Computed values

Within hybrid DFT (HSE06), the (11-20) surface of Al2PAs (P-6m2) (7.3 Å film) (remark: doubtful: this k-mesh is coarse for a metal) is found to have a work function Φ of 5.9 eV.
Within hybrid DFT (HSE06), a (0001)-cut slab of CoPd (about 8 Å thick ({111} on the underlying cubic axes), with Ag for the outermost Pd) (remark: doubtful) is found to have a work function Φ of 4.3 eV.